Calculated properties

| Crystal | Space group | Case | Theory | Cell volume per atom [A^3/atom] |
|---|---|---|---|---|
| Sn₃Co₂ | P-4c2 | -2% isotropic strain within the (001) plane | MACE-MPA-0 (machine-learned potential) | 17.8 |
| AuFeSb₄ | P2/m | -1.5% isotropic strain within the (001) plane | r²SCAN | 22.4 |